Simulation summary

Task: estimate the DFT (r2SCAN) result for niobium diphosphide [C2/m, no. 12].
Answer: mean phonon frequency (Nb) 232 cm-1 and mean phonon frequency (P) 301 cm-1

Task: estimate the DFT (r2SCAN) result for intermetallic CoIn3 [P4_2/mnm, no. 136].
Answer: mean phonon frequency (Co) 187 cm-1 and mean phonon frequency (In) 107 cm-1